* hexagonal Ba4Ta2O9 [P6_3/m]: DFT-HSE06 calculated minimum direct band gap 5.62 eV
* tetragonal Tl2HgSnSe4 [I-42m]: AMSET without the carriers' screening of phonons (r2SCAN's bands fitted to HSE06's, with spin-orbit coupling) electron mobility at 900 K (AMSET) 10 cm² V⁻¹ s⁻¹, n-type PF_max at 900 K calculated with AMSET 13.7 μW/(cm K²), AMSET thermopower at n = 10¹⁹ cm⁻³ and T = 900 K -436 μV K⁻¹, peak dimensionless figure of merit for electron carriers at 900 K with an assumed phonon thermal conductivity κph 0.75, electron mobility μe at 900 K along the second-highest-mobility axis (AMSET) 9 cm² V⁻¹ s⁻¹, polar optical phonon scattering rate of electrons in the pure crystal at 900 K 337.6 per ps